With PET-OMat-S (machine-learned potential), we obtain for Sc3Zr (P4/mmm, #123) a shear modulus (VRH average) of 22.55 GPa, a Young's modulus (Voigt–Reuss–Hill average) of 59.75 GPa, a single-crystal elastic constant C11 of 96.15 GPa, a single-crystal elastic constant C12 of 27.79 GPa, a single-crystal elastic constant C13 of 47.54 GPa and a single-crystal elastic constant C33 of 74.06 GPa.
Calculations on Sr2Bi2NiTe2O12 (R-3, #148) with SevenNet-l3i5 (machine-learned potential) yield a shear modulus (VRH average) of 46.91 GPa, a Young's modulus (Voigt–Reuss–Hill average) of 120.7 GPa, a single-crystal elastic constant C11 of 203.0 GPa, a single-crystal elastic constant C12 of 89.55 GPa, a single-crystal elastic constant C13 of 51.15 GPa and a single-crystal elastic constant C33 of 112.2 GPa.
Calculations on PdAu2Sn3 (R-3c, #167) with SevenNet-l3i5 (machine-learned potential) yield a shear modulus (VRH average) of 17.21 GPa, a Young's modulus (Voigt–Reuss–Hill average) of 47.99 GPa, a single-crystal elastic constant C11 of 95.98 GPa, a single-crystal elastic constant C12 of 68.94 GPa, a single-crystal elastic constant C13 of 61.95 GPa and a single-crystal elastic constant C33 of 105.9 GPa.
Calculations on rubidium hexabromotitanate(IV) (Fm-3m, #225) with vdW-DF yield a shear modulus (VRH average) of 6.32 GPa, a Young's modulus (Voigt–Reuss–Hill average) of 16.32 GPa, a single-crystal elastic constant C11 of 18.16 GPa, a single-crystal elastic constant C12 of 10.52 GPa, a single-crystal elastic constant C44 of 8.85 GPa and a VRH Poisson's ratio of 0.292.
With PET-OMat-S (machine-learned potential), we obtain for V2Mo2Si7Ge (Cm, #8) a shear modulus (VRH average) of 137.7 GPa, a Young's modulus (Voigt–Reuss–Hill average) of 329.5 GPa, a highest Γ-point phonon frequency of the simulation cell of 401.9 cm-1, an enthalpy of mixing ΔH_mix from the Cmme end members VMoGe4 and VMoSi4 of 10.88 meV per atom, a VRH Poisson's ratio of 0.196 and a longitudinal sound velocity v_l (polycrystalline) of 7.938 km/s.
With DFT (PBEsol), we obtain for Cs2PtSSe (Imm2, #44) a shear modulus (VRH average) of 14.99 GPa, a Young's modulus (Voigt–Reuss–Hill average) of 39.08 GPa and a VRH Poisson's ratio of 0.304.
With PET-MAD-S 1.6+D3(BJ) (machine-learned potential), we obtain for Cs2NH5 (Cm) a shear modulus (VRH average) of 4.36 GPa, a Young's modulus (Voigt–Reuss–Hill average) of 11.37 GPa, a VRH Poisson's ratio of 0.303, a longitudinal sound velocity v_l (polycrystalline) of 2.263 km/s, a v_t (polycrystal) of 1.203 km/s and a θ_D^el of 148.4 K.
Calculations on Ti4CoIr3As4 (P-43m, #215) with SevenNet-l3i5+D3(BJ) (machine-learned potential) yield a shear modulus (VRH average) of 32.05 GPa, a Young's modulus (Voigt–Reuss–Hill average) of 89.93 GPa, a highest Γ-point phonon frequency of the simulation cell of 308.5 cm-1, an enthalpy of mixing ΔH_mix from the F-43m end members TiIrAs and TiCoAs of 11.12 meV per atom, a VRH Poisson's ratio of 0.403 and a longitudinal sound velocity v_l (polycrystalline) of 4.596 km/s.
With rVV10, we obtain for As7P (P1, #1) a shear modulus (VRH average) of 14.32 GPa, a Young's modulus (Voigt–Reuss–Hill average) of 37.26 GPa, an alloy formation energy referenced to the Cmce phases of phosphorus and arsenic of 13.14 meV per atom and a VRH Poisson's ratio of 0.301.
With PET-OMAD-S+D3(BJ) (machine-learned potential), we obtain for Al4InGaSe6 (Cm) a shear modulus (VRH average) of 20.69 GPa, a Young's modulus (Voigt–Reuss–Hill average) of 52.34 GPa, a highest Γ-point phonon frequency of the simulation cell of 436.8 cm-1, an enthalpy of mixing ΔH_mix from the Cm end members In5GaSe6 and Al5GaSe6 of -3.713 meV per atom and a VRH Poisson's ratio of 0.265.
With PET-OMAD-S (machine-learned potential), we obtain for Zr3Au2In (P4/mmm, #123) a shear modulus (VRH average) of 42.74 GPa, a Young's modulus (Voigt–Reuss–Hill average) of 114.2 GPa, a single-crystal elastic constant C11 of 140.9 GPa, a single-crystal elastic constant C12 of 99.81 GPa, a single-crystal elastic constant C13 of 98.52 GPa and a single-crystal elastic constant C33 of 177.8 GPa.
Calculations on YTi2Rh2 (I4/mmm) with PET-OMAD-S (machine-learned potential) yield a shear modulus (VRH average) of 29.19 GPa, a Young's modulus (Voigt–Reuss–Hill average) of 81.31 GPa, a single-crystal elastic constant C11 of 159.6 GPa, a single-crystal elastic constant C12 of 113.6 GPa, a single-crystal elastic constant C13 of 111.8 GPa and a single-crystal elastic constant C33 of 147.7 GPa.
With MACE-MPA-0 (machine-learned potential), we obtain for In3AlP2Sb2 (Cmm2, #35) a shear modulus (VRH average) of 22.37 GPa, a Young's modulus (Voigt–Reuss–Hill average) of 59.05 GPa, a highest Γ-point phonon frequency of the simulation cell of 362.9 cm-1, a VRH Poisson's ratio of 0.320, a hardness (Vickers, empirical estimate) of 3.378 GPa and a longitudinal sound velocity v_l (polycrystalline) of 4.199 km/s.
Calculations on Rb4AuBr2Cl (P2/m, #10) with r2SCAN meta-GGA yield a shear modulus (VRH average) of 6.92 GPa, a Young's modulus (Voigt–Reuss–Hill average) of 17.80 GPa, a VRH Poisson's ratio of 0.287, a longitudinal sound velocity v_l (polycrystalline) of 2.475 km/s, a v_t (polycrystal) of 1.353 km/s and a θ_D^el of 131.0 K.
Calculations on GaAl2In3P3Sb3 (Pmm2, #25) with DFT (PBEsol) yield a shear modulus (VRH average) of 29.88 GPa, a Young's modulus (Voigt–Reuss–Hill average) of 76.59 GPa, a highest Γ-point phonon frequency of the simulation cell of 396.4 cm-1, an enthalpy of mixing ΔH_mix from the Pmm2 end members GaAl5P3Sb3 and GaIn5P3Sb3 of 2.503 meV per atom, a VRH Poisson's ratio of 0.281 and a hardness (Vickers, empirical estimate) of 4.512 GPa.
With PET-OMat-S (machine-learned potential), we obtain for Co2PdNi2 (R-3m, #166) a shear modulus (VRH average) of 86.72 GPa, a Young's modulus (Voigt–Reuss–Hill average) of 226.0 GPa, a single-crystal elastic constant C11 of 339.2 GPa, a single-crystal elastic constant C12 of 134.8 GPa, a single-crystal elastic constant C13 of 105.8 GPa and a single-crystal elastic constant C33 of 351.9 GPa.
Calculations on CdHg2S3 (Cmc21) with Stillinger-Weber (force field) yield a shear modulus (VRH average) of 29.35 GPa, a Young's modulus (Voigt–Reuss–Hill average) of 76.66 GPa, a VRH Poisson's ratio of 0.306, a longitudinal sound velocity v_l (polycrystalline) of 3.947 km/s, a v_t (polycrystal) of 2.086 km/s and a θ_D^el of 237.4 K.
With EAM (force field), we obtain for Ni4Au (C2/m, #12) a shear modulus (VRH average) of 49.00 GPa, a Young's modulus (Voigt–Reuss–Hill average) of 132.1 GPa, a VRH Poisson's ratio of 0.348, a longitudinal sound velocity v_l (polycrystalline) of 4.219 km/s, a v_t (polycrystal) of 2.038 km/s and a θ_D^el of 296.6 K.
Calculations on BaVAsO6 (P312) with SevenNet-0 (machine-learned potential) yield a shear modulus (VRH average) of 33.78 GPa, a Young's modulus (Voigt–Reuss–Hill average) of 90.06 GPa, a single-crystal elastic constant C11 of 180.7 GPa, a single-crystal elastic constant C12 of 93.83 GPa, a single-crystal elastic constant C13 of 48.93 GPa and a single-crystal elastic constant C33 of 109.3 GPa.
Calculations on L12 Pt3Al with MACE-MPA-0 (machine-learned potential) yield a shear modulus (VRH average) of 86.41 GPa, a Young's modulus (Voigt–Reuss–Hill average) of 230.8 GPa, a single-crystal elastic constant C11 of 308.3 GPa, a single-crystal elastic constant C12 of 196.2 GPa, a single-crystal elastic constant C44 of 115.5 GPa and a VRH Poisson's ratio of 0.335.
Calculations on BeCdHg3S5 (P1, #1) with SevenNet-0 (machine-learned potential) yield a shear modulus (VRH average) of 18.24 GPa, a Young's modulus (Voigt–Reuss–Hill average) of 49.09 GPa, a highest Γ-point phonon frequency of the simulation cell of 484.7 cm-1, an enthalpy of mixing ΔH_mix from the I-4 end members BeCd4S5 and BeHg4S5 of 4.722 meV per atom, a VRH Poisson's ratio of 0.346 and a longitudinal sound velocity v_l (polycrystalline) of 3.535 km/s.
With PET-OMAD-S (machine-learned potential), we obtain for Ti2Nb2In (C2/m, #12) a shear modulus (VRH average) of 35.65 GPa, a Young's modulus (Voigt–Reuss–Hill average) of 96.96 GPa, a VRH Poisson's ratio of 0.360, a longitudinal sound velocity v_l (polycrystalline) of 4.699 km/s, a v_t (polycrystal) of 2.199 km/s and a θ_D^el of 282.0 K.
With MACE-MPA-0 (machine-learned potential), we obtain for Ga5P2AsSb2 (Imm2) a shear modulus (VRH average) of 32.20 GPa, a Young's modulus (Voigt–Reuss–Hill average) of 82.02 GPa, a VRH Poisson's ratio of 0.274, a hardness (Vickers, empirical estimate) of 4.862 GPa, a longitudinal sound velocity v_l (polycrystalline) of 4.594 km/s and a v_t (polycrystal) of 2.564 km/s.
Calculations on MgTi4InN2 (P-6m2, #187) with SevenNet-0 (machine-learned potential) yield a shear modulus (VRH average) of 45.60 GPa, a Young's modulus (Voigt–Reuss–Hill average) of 119.2 GPa, a single-crystal elastic constant C11 of 169.8 GPa, a single-crystal elastic constant C12 of 75.92 GPa, a single-crystal elastic constant C13 of 64.25 GPa and a single-crystal elastic constant C33 of 180.1 GPa.